First-principles data

According to HSE06, a Zn–Be defect pair (Zn_Al–Be_Al) in AlN (charge -1, spin 1/2, about Cs symmetry, nucleus: N with 1 Be at 1.81 Å, 2 Al at 1.90 Å and 1 Zn at 2.24 Å, with the most spin) has a ¹⁴N HFC principal value A_ii (lowest in magnitude) of -13.2 MHz, a ¹⁴N A-tensor eigenvalue of intermediate magnitude of -13.3 MHz, a largest-magnitude principal component of the nitrogen-14 hyperfine interaction of 79.2 MHz and a core-polarization correction to the ¹⁴N Fermi-contact hyperfine coupling of -30.7 MHz.